Calculated properties

When BaCoNpO5 (space group C2/c) is calculated with r2SCAN+U, the formation energy is -2.8 eV per atom.
When Ga<sub>2</sub>RuNiY (space group No. 119) is calculated with r2SCAN meta-GGA, the bulk modulus is 123 GPa.